Simulation summary

| formula | space group | functional | remark | maximum atomic magnetic moment μ$_{max}$ [μ_B] | magnetic polarization J [T] | modulus of the electron spin polarization P(E$_{F}$) [%] |
|---|---|---|---|---|---|---|
| Bi₁₇CaIrMg₁₈Na₁₇ | P4mm | r²SCAN+rVV10 | the magnetic order is undecided | 0.10 | 0.01 | 95 |